Calculations on CsCuMnF5 (space group Imma) with DFT-r2SCAN yield a largest spin moment on one atom of 4.490 μB. With DFT-PBEsol, we obtain for calcite-type NaNO3 (ε_biax = -1.2% in the (0001) plane) a static dielectric constant of 5.6. When unstrained NaNO3 (R-3c) is measured, the static permittivity is 5.2 (293 K). Calculations on trigonal Ag3Bi2SbSe6 (space group P-3m1) (+1.2% shear, axes [1-100] and [0001]) with DFT-r2SCAN yield a mean distance to the nearest neighbour of 2.861 Å, a shortest distance from Sb to its first shell of neighbours of 2.903 Å and a longest distance from Sb to its first shell of neighbours of 2.909 Å. With DFT-r2SCAN, we obtain for tetragonal NbZr2GeO8 (space group P-4m2) (remark: doubtful) a density of states within about 0.4 eV of the Fermi level of 0.212 states/eV per atom.